Calculated properties

r²SCAN predicts that cubic AlAgMgY (F-43m) has a states at the Fermi level of 0.33 per eV per atom. r²SCAN predicts that cubic Al2Cu6Ca3 (Im-3m) has an electrons per atom (filled shells, Cu 3d) of 9.8, a band centre from the Fermi level (filled shells, Cu 3d) of -3.24 eV, an electrons per atom (filled shells, Al 3p) of 3.1 and a band centre from the Fermi level (filled shells, Al 3p) of -2.59 eV. r²SCAN gives V3Mn2Al3 (Immm) an absorption of a small sphere in water (400 to 700 nm) of 12 μm²/μm³ and an absorption of a small sphere in water (700 to 1350 nm) of 5.4 μm²/μm³. r²SCAN gives orthorhombic GaZnRh (Pmmm) a field gradient Vzz (Ga) of 17.4 ×10²¹ V/m², a field gradient's asymmetry (Ga) of 0.67, a quadrupole coupling size (Ga) of 71.8 MHz and a highest NQR line (Ga) of 38.5 MHz. r²SCAN gives tetragonal Ir3VHf4 (I4/mmm) a volume of 17 Å³ per atom. r²SCAN gives W3Mo5 (Im-3m) a colour CIELAB (L*) of 80, a colour CIELAB (a*) of 0.00, a colour CIELAB (b*) of -1 and a colour CIELAB (C*) of 1. r²SCAN gives Sr3RuO6 (P1) an elastic constant (C45) of 2.2 GPa, an elastic constant (C46) of -1.3 GPa and an elastic constant (C56) of -0.7 GPa. r²SCAN predicts that cubic IrMgSb (F-43m) has an elastic constant (C11) of 172 GPa, an elastic constant (C12) of 96.8 GPa and an elastic constant (C44) of 42.4 GPa. r²SCAN gives cubic MnV (Pm-3m) a formation energy of -0.2 eV per atom. r2SCAN+rVV10 gives monoclinic Cr5RbTe8 (C2/m) a plasma frequency of 0.95 eV, a rms Fermi velocity of 1.95 ×10⁵ m/s, a resistivity times mean free path of 116 ×10⁻¹⁶ Ω m², a lowest plasma frequency of 0.66 eV, a highest plasma frequency of 1.14 eV and a resistivity times mean free path along best axis of 85.2 ×10⁻¹⁶ Ω m². r²SCAN predicts that tetragonal Zn3CuRh2 (P4/mmm) has a resistivity times mean free path along worst axis of 17.9 ×10⁻¹⁶ Ω m². r2SCAN+U+rVV10 gives CrVO2Cl2 (Pmm2) an electrons per atom (filled shells, Cl 3p) of 5.4 and a band centre from the valence band top (filled shells, Cl 3p) of -3.09 eV. HSE gives monoclinic FrH2 (C2/m) a calculated least direct gap of 3.29 eV, a calculated band gap with spin-orbit coupling of 3.09 eV and a calculated least direct gap with spin-orbit coupling of 3.26 eV. r2SCAN+U gives rhombohedral Fe2Se3O12 (R-3) an energy above hull of 0.0 meV/atom and a density of 3.69 g/cm³. r2SCAN+rVV10 gives orthorhombic YTe5 (Cmcm) a plasma frequency of 3.49 eV, a rms Fermi velocity of 8.27 ×10⁵ m/s, a resistivity times mean free path of 34.9 ×10⁻¹⁶ Ω m², a lowest plasma frequency of 0.28 eV, a highest plasma frequency of 4.89 eV and a resistivity times mean free path along best axis of 17.5 ×10⁻¹⁶ Ω m². r²SCAN predicts that Tm2AlSi2 (Immm) has a reflectance (450 nm) of 49 %, a reflectance (550 nm) of 50 %, a reflectance (633 nm) of 52 % and a reflectance (650 nm) of 52 %. r2SCAN+rVV10 predicts that tetragonal HfCs2IBr5 (I4mm) has a calculated least direct gap of 3.04 eV and a calculated band gap with spin-orbit coupling of 2.73 eV. r2SCAN+U gives Mn2CrTaO6 (R3) an energy above hull of 44 meV/atom, a density of 6.66 g/cm³ and a formation energy with spin-orbit coupling of -2.532 eV/atom. r²SCAN gives tetragonal MgLa8 (I4/mmm) a reflectance (450 nm) of 71 %, a reflectance (550 nm) of 74 %, a reflectance (633 nm) of 73 % and a reflectance (650 nm) of 73 %. r²SCAN gives trigonal Be8RuMo3 (P3m1) a permittivity at 633 nm (ε1) of 0.84 and a permittivity at 633 nm (ε2) of 26. r²SCAN predicts that La2Y2Au3 (I213) has an electrons per atom (filled shells, Au 5d) of 9.5 and a band centre from the Fermi level (filled shells, Au 5d) of -5.14 eV. r²SCAN gives tetragonal Sn3Rh4Sr2Sb (P-4m2) a reflectance (450 nm) of 44 %, a reflectance (550 nm) of 52 %, a reflectance (633 nm) of 60 % and a reflectance (650 nm) of 61 %. r2SCAN+rVV10 predicts that monoclinic PuTl3Br2Cl6 (C2/m) has a sizes of spin moments (with spin-orbit coupling, Pu) of 3.97 μB and a net spin moment (with spin-orbit coupling) of 4.24 μB per formula unit. r²SCAN gives tetragonal Al2Ga2Mg (I4/mmm) a field gradient's asymmetry (Al) of 0.00, a quadrupole coupling size (Al) of 1.14 MHz and a highest NQR line (Al) of 0.343 MHz. r²SCAN gives Ba2RuO5 (P4/mmm) an elastic constant (C11) of 134 GPa, an elastic constant (C12) of 17.0 GPa, an elastic constant (C13) of 47.6 GPa, an elastic constant (C33) of 230 GPa, an elastic constant (C44) of 26.2 GPa and an elastic constant (C66) of 19.1 GPa. r2SCAN+U+rVV10 gives Tl2Mn(SO4)2·6H2O (P21/c) a bulk modulus of 30 GPa. r2SCAN+rVV10 predicts that rhombohedral Sn4MgTe5 (R-3m) has a states at Fermi level with spin-orbit coupling of 0.007 per eV per atom. r2SCAN+rVV10 predicts that trigonal CdKAsCl6 (P312) has a mean Bader charge (K) of 0.87 e, a mean Bader charge (Cd) of 1.23 e, a mean Bader charge (As) of 1.38 e and a mean Bader charge (Cl) of -0.58 e. r²SCAN gives orthorhombic In3Cu3Ba (Pmmn) a volume of 21 Å³ per atom. r²SCAN gives Sc3NiRh2In3 (P-62m) an electrons per atom (filled shells, Sc 3d) of 1.8, a band centre from the Fermi level (filled shells, Sc 3d) of -1.92 eV, an electrons per atom (filled shells, Ni 3d) of 8.9, a band centre from the Fermi level (filled shells, Ni 3d) of -1.68 eV, an electrons per atom (filled shells, Rh 4d) of 8.5 and a band centre from the Fermi level (filled shells, Rh 4d) of -2.31 eV. r²SCAN predicts that AgGa9Al2 (C2/m) has an absorption of a small sphere in water (400 to 700 nm) of 4.6 μm²/μm³ and an absorption of a small sphere in water (700 to 1350 nm) of 1.6 μm²/μm³. r²SCAN gives Sr3B2N4 (Pm-3m) a gap slope with pressure of 40.8 meV/GPa, a calculated gap slope with log volume of -3.15 eV and a hydrostatic bulk modulus of 77.2 GPa.